First-principles data

rhombohedral Rh3Te8 (space group R-3) was studied in r2SCAN meta-GGA, where its plasma energy ħω_p equals 2.4 eV, its vF,rms equals 0.42 ×10⁶ m/s, its logarithmic moment ωln of the Eliashberg function equals 13 meV, its coupling-weighted RMS phonon energy equals 15 meV, its Eliashberg function moment 2∫ω α²F(ω) dω equals 81 meV² and its phonon energy at which the cumulative electron-phonon coupling λ(ω) reaches half its total equals 13 meV.